Calculated properties

BEEF-vdW run on Ti2TaPd3Ge3 (#38) finished: density of states within about 0.2 eV of the Fermi level = 0.580 states/eV per atom
PBEsol run on PtRhCuAl3 (Pmm2) finished: density of states within about 0.2 eV of the Fermi level = 0.450 states/eV per atom, shear modulus (Hill average) = 22.98 GPa, Young's modulus (Hill average) = 65.34 GPa, Drude plasma energy (mean over directions) = 5.077 eV, resistivity times mean free path, ρλ (mean over directions) = 11.74 10⁻¹⁶ Ω m², Poisson's ratio (Hill average) = 0.421
r2SCAN+SOC run on IrIn6 (#123), biaxially strained by -1.5% in the (110) plane finished: density of states within about 0.2 eV of the Fermi level = 0.451 states/eV per atom
r2SCAN-L run on Ba2TiS2Te2 (I4/mmm) finished: density of states within about 0.2 eV of the Fermi level = 0.170 states/eV per atom
WC run on TiIn6 (#225) finished: density of states within about 0.2 eV of the Fermi level = 0.624 states/eV per atom
PBEsol run on V3IrRh2 (#12) finished: density of states within about 0.2 eV of the Fermi level = 1.079 states/eV per atom, shear modulus (Hill average) = 116.3 GPa, Young's modulus (Hill average) = 305.4 GPa, Poisson's ratio (Hill average) = 0.313, longitudinal speed of sound in a polycrystal = 6.097 km/s, transverse speed of sound in a polycrystal = 3.183 km/s
optB88-vdW run on GaAlNAs (P-4m2) finished: density of states within about 0.2 eV of the Fermi level = 0.125 states/eV per atom
r²SCAN run on LaAuSb (#156) finished: density of states within about 0.2 eV of the Fermi level = 0.549 states/eV per atom, mean Fermi velocity = 4.229 10⁵ m/s, Drude plasma energy (mean over directions) = 3.265 eV, Drude plasma energy (in the basal plane) = 3.125 eV, Drude plasma energy (along c) = 3.529 eV, resistivity times mean free path, ρλ (mean over directions) = 21.00 10⁻¹⁶ Ω m²
r²SCAN run on MoRu3Si2 (P4/mmm) finished: density of states within about 0.2 eV of the Fermi level = 0.351 states/eV per atom, Drude plasma energy (mean over directions) = 5.725 eV, Drude plasma energy (in the basal plane) = 6.588 eV, Drude plasma energy (along c) = 3.396 eV, resistivity times mean free path, ρλ (mean over directions) = 10.89 10⁻¹⁶ Ω m², resistivity times mean free path, ρλ (in the basal plane) = 8.130 10⁻¹⁶ Ω m²
r²SCAN run on TiMo2Si2C5 (#160), biaxially strained by +1% in the (0001) plane finished: density of states within about 0.2 eV of the Fermi level = 0.399 states/eV per atom, energy relative to the unstrained cell = 2.742 meV/atom, mean in-plane stress, positive in tension = 3.744 GPa
SG4 run on BaAsF (#63), biaxially strained by +1% in the (001) plane (remark: doubtful) finished: density of states within about 0.2 eV of the Fermi level = 0.160 states/eV per atom
r2SCAN+rVV10 run on Mg2Ga (P63/mmc) finished: density of states within about 0.2 eV of the Fermi level = 0.349 states/eV per atom
PBEsol run on BaRh2As (#166), cell parameters taken from BaRh2Sb finished: density of states within about 0.2 eV of the Fermi level = 0.432 states/eV per atom, mean Fermi velocity = 3.831 10⁵ m/s, Drude plasma energy (mean over directions) = 3.190 eV, Drude plasma energy (in the basal plane) = 3.837 eV, Drude plasma energy (along c) = 1.042 eV, resistivity times mean free path, ρλ (mean over directions) = 24.42 10⁻¹⁶ Ω m²
MS0 run on PdSn2 (#225), under uniaxial strain of -3% in the [001] direction finished: density of states within about 0.2 eV of the Fermi level = 0.345 states/eV per atom, mean Fermi velocity = 9.846 10⁵ m/s, uniaxial stress, positive in tension = -2.599 GPa
LDA (VWN) run on Ni2Co3Pd (#187) finished: density of states within about 0.2 eV of the Fermi level = 1.102 states/eV per atom, spin polarisation near the Fermi level = -69.62 %, largest spin moment on one atom = 1.784 μB
vdW-DF3-opt2 run on hcp Ru (P63/mmc), +3% uniaxial strain along [11-20] finished: density of states within about 0.2 eV of the Fermi level = 0.829 states/eV per atom, mean Fermi velocity = 6.345 10⁵ m/s, energy relative to the unstrained cell = 17.42 meV/atom, uniaxial stress, positive in tension = 13.30 GPa